Computed values

r2SCAN gives an extra B atom in amorphous Ta4N5 (in one cell, at the most stable site, with nearby atoms N 1.44, N 1.44, N 1.47, Ta 2.55, Ta 2.56, Ta 2.77, Ta 2.85, Ta 3.01 Å away, without zero-point energy) (remark: not checked against measurements; a most stable site has a host atom moved to another place, and a lower one may have been missed; a learned potential made the glass) a heat of solution per atom at the most favorable site, relative to α-rhombohedral B of -0.50 eV.

HSE06-D3(BJ)//r2SCAN+rVV10 predicts that the reaction C2H5* → H* + C2H4(g) (β-hydride elimination; the group's β H atom goes to a surface P atom that is bonded to its site) at two bonded surface atoms (In-C2H5 and bare P) on otherwise clean InP(111)A 2×2 surface (1.80 nm² simulation cell) (remark: not checked against measurements) has a net reaction energy to the desorbed, separated products of 0.87 eV, a pre-desorption reaction energy (to adsorbed products) of 0.60 eV and a desorption energy of the gas-phase product of 0.27 eV.

r2SCAN+rVV10 predicts that a free-standing (0001) film of 10 cation layers cut from wurtzite (P63mc) ZnO (2×2 cell, with 2 × (OH⁻ added on the positive face and H⁺ added on the negative face) per 36 Å² cell) (remark: not checked against measurements) has an E_surf (mean of both faces, relative to the crystal and free H2O at 0 K) of 0.61 J/m², a formation energy from bulk wurtzite (P63mc) and free H2O molecules at 0 K of 69.4 meV per cation and a reaction energy ΔE per +/− charge pair deposited on the surfaces of the adsorbate-free slab, with H2O as reactant (negative if downhill) of -3.474 eV.

HSE06 predicts that the hydrogen interstitial (H_i) in wurtzite BeO (M_tot = 0 μ_B at q = +1, M_tot = 1 μ_B at q = 0, metastable state at q = 0) (remark: one charge is never the lowest (negative U); from an extrapolated curve; such values missed their lab check) has an E_rel (q = 0, from the q = +1 geometry) of 3.01 eV and a mean number of phonons emitted (Huang–Rhys factor) on relaxing in charge state 0 from the charge +1 geometry of 35.

optB88-vdW//rev-vdW-DF2 predicts that SiClI* → SiI* + Cl* on the Si-terminated Mo5Si3(110) surface (remark: not checked against measurements) has a reaction energy for separately adsorbed reactants and products of -0.34 eV.

TASK on r2SCAN+rVV10 geometries predicts that a shorted capacitor of tetragonal (P4mm) PbTiO3 (001) between RuO2-ended SrRuO3(001) electrodes (17 cation planes thick, ending in PbO, cubic perovskite SrRuO3 strained to fit the film, abrupt single-domain model, with La in place of all the outermost cations at its top interface, polarized away from the top interface, reached by spontaneous reversal from the opposite polarity) (remark: not checked against measurements; sensitive to spin; carriers spilled into the film in r2SCAN+rVV10, so barriers and fields reflect a pinned band edge, not the interface) has an internal electric field along the film normal (positive along the polarization) of -2.9 MV/cm.

r2SCAN+rVV10 predicts that a free-standing (001) film of 6 cation layers cut from tetragonal (P42/nmc) HfO2 (indexed on a 3.6 × 3.6 × 5.2 Å cell, with 1 HCl taken up on each face per 25 Å² cell) (remark: not checked against measurements; the film left that phase as it relaxed, and what it became depends on the search) has a layer-resolved ECoN averaged over both slab faces, cation layer 1 from the surface of 5.5, a layer-resolved ECoN averaged over both slab faces, cation layer 2 from the surface of 6.6 and a layer-resolved ECoN averaged over both slab faces, cation layer 3 from the surface of 6.7.

rev-vdW-DF2 predicts that a single Ag_ad on Si(111) with all top-layer Si atoms singly F-terminated (remark: the same calculation in r2SCAN+rVV10 missed its lab check on metal adatoms; an idealized termination) has an adsorption energy relative to the free atom (negative = bound) of -0.484 eV.

rev-vdW-DF2 gives a parallel HfS2-on-ZrS2 heterobilayer sliding from the AbC AbC to the AbC BcA configuration (stacking written from the bottom layer up, anion sites capitalized, lattice mismatch fully accommodated by strain) (remark: not checked against measurements) a theoretical interlayer shear strength, sliding out of AbC AbC stacking of 489 MPa.

LAK ΔSCF on r2SCAN geometries predicts that a Ga atom (with a share of the trapped electrons; neighbours O at 1.93, 1.94 and 1.96 Å; nearest metal Ga at 2.58 Å; 3.93 Å from the defect) at interstitial H (charge -1; as a hydroxyl; nearest metals Ga at 2.5 Å, Zn at 2.5 Å, Zn at 2.5 Å, Ga at 3.0 Å and Ga at 3.0 Å) in a-Ga-Zn-O (cation ratio Ga:Zn = 2:1) (remark: not checked against measurements; a learned potential made the glass; metals trap two of the electrons; includes a lasting rearrangement of the glass; without the cell's charged background, about 0.2 eV higher per unit of positive charge) has a ΔBE(Ga 2p) relative to the Ga mean in the defect-free film of 0.05 eV.

one-shot HSE06 on r2SCAN+rVV10 orbitals and geometries predicts that an isolated GaN(0001) slab of 10 cation planes built from the P6_3mc wurtzite phase (3 H⁺ on the negative surface balanced by as many OH⁻ on the positive surface, adsorbed in a 35 Å² (2×2) cell) (remark: this method missed its lab check; sensitive to the arrangement of H; the k-mesh can miss a band edge) has an E_vac − E_VBM(bulk) at the positive polar surface of 5.87 eV.

r2SCAN+rVV10 predicts that the band of the O-H stretch of weakly hydrogen-bonded OH bonded to Si (the higher in wavenumber of 2 such; one mode per cell) at the reacting site after the step O-H* + RuCpEt(CO)2 → O-Ru(C5H5)(CO)2* + C2H6 on (101) surface of α-cristobalite SiO2 with 4.9 Q³ silanols/nm² (slab model with a cell area of 1.6 nm²) (remark: the product may have lower forms) has an average length of the stretching bonds of 0.961 Å, a Cartesian force constant of the bonded pair projected onto the bond axis of 50.0 eV/Å² and a H···O hydrogen bond distance of 2.29 Å.

HISS predicts that the boron-carbon pair (B_Si–C_N) in beta-Si3N4 in P63/m, No. 176 (N site with Si coordination number 3 and average bond distance 1.74 Å, supercell moment 1 μB for charge -1, 0 μB for charge -2, metastable atomic arrangement for charge -1) (remark: the pair isn't bound at some charges) has a configuration coordinate displacement ΔQ for the -1/-2 transition of 0.93 amu^½ Å and a maximum atomic displacement between charge states -1 and -2 of 0.08 Å.

r2SCAN+rVV10//rev-vdW-DF2 predicts that Rh(CH2CHCH2)(CO)2 adsorbed on Si-terminated MnP-type RhSi(011) (axes b < a < c) precovered with 3.8 N(CH3)2 per nm² (1.58 nm² cell) (remark: the same calculation in rev-vdW-DF2 missed its lab check on clean surfaces) has a ΔE_ads (negative for stable adsorption) of -2.61 eV and an adsorption energy relative to that on the clean surface (positive = destabilized) of 0.54 eV.

HSE06 gives interstitial O near the interface of amorphous SiO2 on amorphous InGaZnO4 (1.8 Å into the amorphous InGaZnO4 from interface 1, bonded to 1 In + 1 Si + 1 Zn at charge +2, bonded to 1 In + 1 Si + 1 Zn at charge -2) (remark: one site in one model; includes a wider rearrangement of the stack; the defect moves or rebonds away from this site; not converged with the cell's size; its depth differs with its charge; this method missed its lab check; includes rebonding) a configuration coordinate displacement ΔQ for the 0/-2 transition of 18.0 amu^½ Å.

RPBE//r2SCAN+rVV10 predicts that the reaction Zr(OiPr)3* + F* → ZrF(OiPr)3(g) at the added Zr atom (originally bonded to 6 F) on β-ZrF4(100) bearing one additional ZrF4 unit (in-plane supercell area: 1.54 nm2) (remark: not checked against measurements) has an E_des(etch product) of -0.35 eV.